Relaxed structures from a DFT study of these cases:
- a 2-atom W cluster on monolayer h-BN
- a single W adatom on monolayer h-BN
- a 3-atom W cluster on monolayer h-BN
- a 4-atom W cluster on monolayer h-BN
- a 5-atom W cluster on monolayer h-BN
- a 6-atom W cluster on monolayer h-BN

They can include metastable forms and reference structures, such as a clean host or a free molecule. Learned potentials proposed many of the starting structures, and made any amorphous part.

A slab (B25N25W6, net moment 2 μB), relaxed in r2SCAN+rVV10:
56
Lattice="12.4975 0 0 6.2488 10.8232 0 0 0 18.5" pbc="T T F"
B 7.498 0.002 1.916
N 6.253 0.723 1.908
N 8.744 0.723 1.895
B 6.251 2.166 1.89
B 8.746 2.166 1.88
N 5.003 2.888 1.908
N 7.498 2.886 1.864
N 9.995 2.889 1.895
B 5.001 4.328 1.917
B 7.499 4.327 1.88
B 9.997 4.328 1.913
N 6.248 5.046 1.895
N 8.749 5.046 1.895
B 5.003 0.012 1.99
B 9.994 0.013 1.967
N 3.769 0.733 2.049
N 11.228 0.733 2.017
B 3.762 2.162 1.991
B 11.235 2.162 1.972
B 13.748 2.185 2.027
N 2.504 2.891 2.022
N 12.493 2.891 2.014
B 2.502 4.334 1.99
B 12.496 4.334 1.987
N 3.75 5.051 1.961
N 11.248 5.051 1.959
N 13.748 5.052 1.99
B 3.746 6.49 1.981
B 6.258 6.484 1.968
B 8.74 6.484 1.973
B 11.251 6.49 1.987
B 13.748 6.494 1.985
N 4.998 7.209 2
N 7.499 7.192 2.018
N 10 7.209 2.014
N 12.498 7.215 1.989
N 14.997 7.215 1.984
B 10.016 8.649 2.027
B 17.48 8.649 2.001
B 12.503 8.658 1.989
B 14.992 8.658 1.98
N 11.254 9.382 2.02
N 13.747 9.38 1.959
N 16.241 9.382 1.999
N 6.228 9.368 2.149
N 1.25 0.746 2.176
N 8.77 9.368 2.178
B 12.464 0.017 2.336
B 7.496 8.621 2.338
B 2.529 0.017 2.354
W 1.222 0.757 4.449
W 6.175 9.339 4.419
W 8.761 9.341 4.451
W 18.707 10.786 6.449
W 7.443 8.65 6.453
W 8.674 10.782 6.484

A slab (B25N25W6, net moment 2 μB), relaxed in PBEsol:
56
Lattice="12.5185 0 0 6.2592 10.8413 0 0 0 18.5311" pbc="T T F"
N 7.511 2.891 1.849
B 7.511 0.002 1.907
N 6.263 0.725 1.898
N 8.759 0.725 1.889
B 6.261 2.17 1.876
B 8.761 2.17 1.869
N 5.011 2.893 1.899
N 10.011 2.894 1.888
B 5.009 4.335 1.908
B 7.511 4.334 1.87
B 10.013 4.335 1.903
N 6.259 5.055 1.89
N 8.763 5.055 1.889
B 5.012 0.013 1.995
B 10.01 0.013 1.979
N 11.245 0.735 2.046
B 3.769 2.166 1.995
B 11.253 2.166 1.981
B 13.771 2.189 2.039
N 2.509 2.896 2.027
N 12.513 2.896 2.02
B 2.506 4.341 1.985
B 12.516 4.341 1.982
N 3.756 5.059 1.954
N 11.266 5.059 1.951
N 13.771 5.06 1.981
B 3.753 6.5 1.981
B 6.269 6.494 1.98
B 8.754 6.494 1.982
B 11.27 6.5 1.982
B 13.77 6.505 1.974
N 5.006 7.221 2.015
N 7.511 7.202 2.047
N 10.017 7.221 2.021
N 12.519 7.227 1.981
N 15.022 7.227 1.978
B 10.033 8.663 2.04
B 12.524 8.673 1.985
B 15.017 8.673 1.98
B 17.509 8.663 2.023
N 11.274 9.398 2.026
N 13.77 9.396 1.953
N 16.267 9.398 2.014
N 3.777 0.735 2.069
N 1.252 0.748 2.184
N 6.238 9.384 2.165
N 8.784 9.383 2.185
B 2.534 0.018 2.386
B 12.486 0.017 2.371
B 7.51 8.636 2.373
W 1.234 0.764 4.426
W 6.195 9.361 4.407
W 8.787 9.362 4.427
W 7.476 8.679 6.437
W 6.244 10.813 6.434
W 8.706 10.811 6.456

A slab (B25N25W6, net moment 2 μB), relaxed in rev-vdW-DF2:
56
Lattice="12.5465 0 0 6.2732 10.8656 0 0 0 18.5725" pbc="T T F"
B 7.528 0.002 1.925
N 6.277 0.726 1.916
N 8.778 0.726 1.905
B 6.276 2.174 1.898
B 8.78 2.175 1.89
N 5.022 2.9 1.917
N 7.528 2.897 1.874
N 10.034 2.9 1.905
B 5.02 4.345 1.926
B 7.528 4.343 1.89
B 10.036 4.346 1.922
N 6.273 5.066 1.906
N 8.783 5.066 1.905
B 5.023 0.012 1.996
B 10.033 0.012 1.976
N 11.272 0.736 2.028
B 3.777 2.171 1.996
B 11.279 2.171 1.98
B 13.801 2.192 2.033
N 2.514 2.902 2.028
N 12.542 2.902 2.021
B 2.511 4.351 1.998
B 12.545 4.351 1.995
N 3.764 5.071 1.97
N 11.292 5.071 1.968
N 13.801 5.072 1.998
B 3.761 6.515 1.991
B 6.282 6.509 1.977
B 8.775 6.51 1.981
B 11.295 6.516 1.995
B 13.802 6.519 1.993
N 5.017 7.238 2.01
N 7.528 7.221 2.03
N 10.039 7.237 2.022
N 12.548 7.243 1.998
N 15.056 7.243 1.993
B 10.054 8.683 2.034
B 12.551 8.692 1.997
B 15.051 8.692 1.99
B 17.55 8.683 2.009
N 11.298 9.418 2.027
N 13.801 9.417 1.969
N 16.304 9.418 2.009
N 3.784 0.736 2.055
N 1.255 0.748 2.177
N 6.254 9.405 2.154
N 8.803 9.405 2.179
B 12.515 0.016 2.339
B 7.526 8.657 2.34
B 2.538 0.017 2.355
W 6.201 9.377 4.431
W 1.232 0.765 4.456
W 8.803 9.378 4.457
W 7.481 8.685 6.473
W 8.721 10.832 6.499
W 18.787 10.835 6.47
